First-principles data

* CaCdAg4 in F-43m: r2SCAN electron-phonon coupling parameter 0.461, electronic mean free path ℓ at 300 K 8.515 nm
* CsTlCu2Br3Cl in P1: r2SCAN ΔH_f -1.04 eV per atom
* Ge6S2Te3Se in Cm: EV93 direction-averaged hole mass m_h (harmonic mean) 0.080 m0
* MgTe in P4_2/mnm: PBEsol minimum optical phonon frequency ω_min at the Γ point (imaginary modes negative) 12.54 cm^-1
* In4AlGaP2As4 in Cm: r2SCAN (remark: without LO-TO splitting) maximum zone-center phonon frequency (no LO-TO splitting) 356 cm^-1
* Ir3Pd3Ge2Si in P-6: HSE06 (remark: doubtful: it includes the strain energy of another functional's geometry) ΔH_f -0.48 eV per atom
* ordered In0.25Al0.75P in P3m1: r2SCAN unit cell dimension a 3.937 Å, unit-cell parameter c 12.98 Å, mass density 3.047 g cm⁻³, nearest-neighbor distance averaged over all atoms 2.392 Å
* Cs2Sr2BiAs in P4mm: PBEsol (remark: doubtful) ⟨ε_∞⟩ 6.814, direction-averaged lattice contribution to the thermal conductivity at 300 K 0.545 W/(m·K), κ_lat ⊥ c at 300 K 0.633 W/(m·K), lattice thermal conductivity in the c direction at 300 K 0.370 W/(m·K), κ_l,avg (300 K, no isotope scattering) 0.546 W/(m·K), directionally averaged long-wavelength refractive index 2.610
* 1T-NbSe2, +0.75% uniaxial strain along [1-100]: GFN1-xTB (tight binding) mean density of states in a window of roughly ±0.2 eV centred on E_F 1.221 states/eV per atom, average Fermi velocity 2.017 10⁵ m/s
* AgPtCuAl in Pmmm: EAM (force field) (remark: doubtful: it relaxed to a cell whose proportions differ from the given one's by over 8%; without LO-TO splitting) maximum zone-center phonon frequency (no LO-TO splitting) 296 cm^-1
* HfSe in I41md: optB86b-vdW minimum optical phonon frequency ω_min at the Γ point (imaginary modes negative) 107.9 cm^-1
* MgAg4Sn in F-43m: HSE06 computed band gap E_g 0.00 eV
* Ta3Ge2Si4 in C222: HSE06 computed band gap E_g 0.00 eV
* CdHg3F8 in Pm: LDA (remark: doubtful: it includes the strain energy of another functional's geometry) ΔH_mix relative to HgF2 (Pnma) and CdF2 (Pnma) 1.668 meV atom⁻¹
* ordered Cu2Si0.5Ge0.5S2Te in Cm: r2SCAN electron effective mass m* 0.32 m0
* Cu4Pt in C2/m: EAM (force field) bulk modulus 155 GPa